DFT results

Compound, Symmetry, experimental value, Method, Result
cadmium gallium selenide CdGa2Se2, #166, -, r²SCAN, "density-of-states mass of the electrons 0.34 mₑ; density-of-states mass of the holes 2.14 mₑ; mean hole mass in r2SCAN 0.61 mₑ; electrons' least distance to the next band, among the states near their edge 0.19 eV; electron mass in the lightest direction 0.19 mₑ; electron mass in the heaviest direction 0.21 mₑ"
hcp Tm, P63/mmc, "bulk modulus 44.5 GPa (hcp, 300 K)", r²SCAN, bulk modulus 46 GPa
LiMoS2, P-1, -, DD-RSH-CAM with spin-orbit coupling, calculated band gap 1.55 eV
In3PTe3, Pmn21, -, r2SCAN+rVV10, magnetic moment 0.00 μB per atom